When LiIr (P-6m2) is calculated with PBEsol, the resistivity at 300 K of a square wire 8 nm wide, with spin-orbit coupling is 15.5 μΩ cm.

When ZrTa2Tc2Os (Cmmm) is calculated with PBEsol, the resistivity at 300 K of a square wire 8 nm wide, with spin-orbit coupling is 18.1 μΩ cm.

We ran PBEsol on LiPt2Be (Fm-3m) and found that its resistivity at 300 K of a square wire 8 nm wide, with spin-orbit coupling is 15.3 μΩ cm.

We ran PBEsol on Ta2WRu (Fm-3m) and found that its resistivity at 300 K of a square wire 8 nm wide, with spin-orbit coupling is 40.9 μΩ cm.

When Li2MgPb (Fm-3m) is calculated with PBEsol, the resistivity at 300 K of a square wire 8 nm wide, with spin-orbit coupling is 36.3 μΩ cm.